Calculated properties

Q: What does SG4 give for a Ge-on-Si substitution in Nb5Si3 (space group #193) (1 in 12) (remark: doubtful: the cells may differ in a second way, such as a distortion that only some of them made, so their differences needn't come from the stated change)?
A: The density of states N(E) averaged over approximately E_F ± 0.4 eV is 0.646 states/eV per atom.

Task: estimate the GGA-PBEsol result for an Ir-on-Pt substitution in Pt2NiZn (space group #139) (1 in 16).
Answer: density of states N(E) averaged over approximately E_F ± 0.4 eV 0.920 states/eV per atom, electron spin polarization in an energy window around E_F -33.95 %, total magnetic moment per cell 7.91 μ_B and largest local spin magnetic moment μ_spin 0.677 μ_B

Task: estimate the rVV10 result for VHf2Se2S4 (space group #12).
Answer: density of states N(E) averaged over approximately E_F ± 0.4 eV 0.452 states/eV per atom, electron spin polarization in an energy window around E_F 79.87 %, largest local spin magnetic moment μ_spin 1.148 μ_B and enthalpy of mixing ΔH_mix from the P-31m end members VHf2Se6 and VHf2S6 1.522 meV atom⁻¹

Task: estimate the HSE result for a neutral native P interstitial in InGa4P2Sb3 (space group #160) (30-atom cell).
Answer: density of states N(E) averaged over approximately E_F ± 0.4 eV 0.102 states/eV per atom

Q: What does GGA-PBEsol give for a Ta-on-Mo substitution (8-fold site) in Nb3WMo4 (space group #123) (6.25% Ta)?
A: The density of states N(E) averaged over approximately E_F ± 0.4 eV is 0.597 states/eV per atom.

Task: estimate the r²SCAN+rVV10 result for a Cr-on-Ru substitution in PdRuF6 (space group #148) (1 in 4).
Answer: density of states N(E) averaged over approximately E_F ± 0.4 eV 0.263 states/eV per atom, electron spin polarization in an energy window around E_F -31.48 %, total magnetic moment per cell 1.464 μ_B and largest local spin magnetic moment μ_spin 2.264 μ_B

Task: estimate the HSE06+D3(BJ) result for a neutral Pt-on-Te antisite (site 2 of 2) in Pt2Se3Te (space group P1) (36-atom cell).
Answer: density of states N(E) averaged over approximately E_F ± 0.4 eV 0.128 states/eV per atom

Q: What does r²SCAN give for a neutral Cr antisite on the vanadium site in TiVCrMn (space group #216) (32-atom cell)?
A: The density of states N(E) averaged over approximately E_F ± 0.4 eV is 1.151 states/eV per atom.